amorphous indium gallium zinc oxide with an atomic ratio of In:Ga:Zn = 4:1:1, O atom (bonded to 2 In and 1 Ga; 2.68 Å from the defect) at interstitial H (charge -1; as H on metal; nearest metals Ga at 1.6 Å, Zn at 1.8 Å, In at 2.5 Å, Zn at 2.7 Å and Ga at 3.1 Å); r2SCAN (remark: such values missed their lab check; a learned potential made the glass; usually not the lowest form at this charge; includes a lasting rearrangement of the glass); ¹⁷O QCC (C_Q): 5.69 MHz; asymmetry parameter of the nuclear quadrupole interaction: 0.39
amorphous indium gallium zinc oxide with an atomic ratio of In:Ga:Zn = 5:1:6, O atom (bonded to 1 In and 3 Zn; 2.94 Å from the defect) at an O vacancy holding one H (charge +1; as H on metal; the missing O was bonded to 2 In and 2 Zn; nearest metals In at 1.8 Å, In at 2.1 Å, Zn at 2.4 Å, Zn at 2.7 Å and Zn at 2.9 Å); LAK on r2SCAN geometries (remark: such values missed their lab check; a learned potential made the glass; includes a lasting rearrangement of the glass); ¹⁷O QCC (C_Q): -1.74 MHz